Calculated properties

Li$_{2}$BaMg$_{2}$Ge$_{2}$(01-15) in R-3m, no. 166 by r²SCAN+rVV10 => surface formation energy 0.81 J/m^2
Ta3Nb8SbO28F4 in Cmmm, (021) surface by r2SCAN => surface formation energy 0.75 J/m^2
CuIn$_{2}$S$_{3}$I(1 0 -1) in Cm, no. 8 by r2SCAN (remark: may be polar) => surface formation energy 0.34 J/m^2
ordered BeSn$_{0.5}$Si$_{0.5}$As$_{2}$(1 0 1) in I-4, no. 82 by r²SCAN+rVV10 (remark: may be polar) => surface formation energy 1.17 J/m^2
Sr$_{3}$As$_{4}$(1 1 1) in Fdd2, no. 43 by r²SCAN+rVV10 => surface formation energy 0.68 J/m^2
AlTi3N4 in Pm-3m, (100) surface by r2SCAN => surface formation energy 1.39 J/m^2
CuGeAsTe in Pmn21, (010) surface by r2SCAN => surface formation energy 0.35 J/m^2
RbK3Li12Si4O16 in I4/m, (100) surface by PBEsol => surface formation energy 0.72 J/m^2
Mg$_{4}$PdGa$_{3}$(1 1 1) in Pmm2, no. 25 by r2SCAN => surface formation energy 0.77 J/m^2
Th4Ge3N2 in C2/m, (20-3) surface by r2SCAN => surface formation energy 0.96 J/m^2
CaPb$_{16}$Zn$_{3}$Ti$_{4}$Nb$_{8}$O$_{48}$(0 1 -1) in Cm, no. 8 by r2SCAN => surface formation energy 0.89 J/m^2
Sr2BeO3 in C2/c, (130) surface by r²SCAN+rVV10 => surface formation energy 0.88 J/m^2
Bi$_{2}$AsS(01-15) in R-3m, no. 166 by r²SCAN+rVV10 => surface formation energy 0.22 J/m^2
Hf$_{15}$VO$_{32}$(2 -1 0) in P1, no. 1 by r2SCAN (remark: may be polar) => surface formation energy 1.50 J/m^2
La$_{3}$Pt$_{4}$Ga$_{7}$(0 0 1) in C2/m, no. 12 by r²SCAN+rVV10 => surface formation energy 1.25 J/m^2
HfZr4N in C2/c, (110) surface by r2SCAN => surface formation energy 1.91 J/m^2
VS$_{2}$I$_{2}$(0 1 -1) in P-1, no. 2 by r²SCAN+D4 => surface formation energy 0.20 J/m^2
Cr$_{3}$Si$_{4}$(1 1 2) in I4/mmm, no. 139, without spin polarization by r2SCAN => surface formation energy 2.24 J/m^2
Ag4Cd3Sn in Pmma, (010) surface by r2SCAN => surface formation energy 0.64 J/m^2
HgBeSe$_{2}$(1 0 2) in I-42d, no. 122 by r2SCAN => surface formation energy 0.32 J/m^2
AgCd$_{2}$AlTe$_{4}$(0 0 1) in I-42m, no. 121 by r2SCAN => surface formation energy 0.34 J/m^2
Ni4Pt5 in C2/m, (11-3) surface by r²SCAN+rVV10 => surface formation energy 2.08 J/m^2
TiNb$_{2}$C$_{2}$(1 3 1) in C2/c, no. 15 by r2SCAN => surface formation energy 2.14 J/m^2
AgCdVO4 in Pnma, (110) surface by r2SCAN => surface formation energy 0.68 J/m^2
SrPdSn3 in I4mm, (112) surface by r2SCAN => surface formation energy 0.60 J/m^2
NaTa$_{3}$O$_{8}$(1 0 1) in Ibam, no. 72 by r2SCAN => surface formation energy 1.29 J/m^2
disodium tetratellurite(0 1 0) in P-1, no. 2 by r2SCAN => surface formation energy 0.22 J/m^2
YMg$_{10}$Ag$_{2}$(1 1 3) in Fmmm, no. 69 by r2SCAN => surface formation energy 0.94 J/m^2
α-dipotassium tetrabromozincate(1 1 -2) by r²SCAN+rVV10 => surface formation energy 0.21 J/m^2
La$_{6}$Ir$_{3}$Zn(0 0 1) in P2$_{1}$/m, no. 11 by r2SCAN => surface formation energy 0.63 J/m^2
ZnGa$_{2}$GeN$_{4}$(1 1 0) in Pmn2$_{1}$, no. 31 by r2SCAN => surface formation energy 1.68 J/m^2
Zr$_{3}$TaSi$_{2}$(1 0 1) in Fmm2, no. 42 by r2SCAN => surface formation energy 2.29 J/m^2